{"compound": "TiPd5", "space_group": "Cmmm", "method": "r2SCAN, from the optical spectrum", "free-carrier plasma energy [eV]": 4.20}
{"compound": "NaSb7Te2", "space_group": "R-3m, No. 166", "method": "r2SCAN+rVV10, from the optical spectrum", "free-carrier plasma energy [eV]": 1.55}
{"compound": "Lu2Rh", "space_group": "I4/mmm", "method": "r2SCAN, from the optical spectrum", "free-carrier plasma energy [eV]": 4.63}
{"compound": "Pd5ZnSe", "space_group": "P4/mmm", "method": "r2SCAN, from the optical spectrum", "free-carrier plasma energy [eV]": 2.97}
{"compound": "Zn3NiMg2", "space_group": "P63/mmc, No. 194", "method": "r2SCAN, from the optical spectrum", "free-carrier plasma energy [eV]": 4.95}
{"compound": "CdBa2Te", "space_group": "Fm-3m, No. 225", "method": "r2SCAN+rVV10, from the optical spectrum", "free-carrier plasma energy [eV]": 3.68}
{"compound": "LiMgIn", "space_group": "P63/mmc", "system": "wavelength: 800, thickness: 10", "method": "PBEsol, from the optical spectrum", "free-carrier plasma energy [eV]": 6.30}
{"compound": "AcTe2S", "space_group": "Cmcm", "method": "r2SCAN+rVV10, from the optical spectrum", "free-carrier plasma energy [eV]": 6.40}